Computed values

compound, space group, functional, mean atomic volume [Å3/atom]
CdSnHg2Te2S2, No. 123, PBEsol, 24.8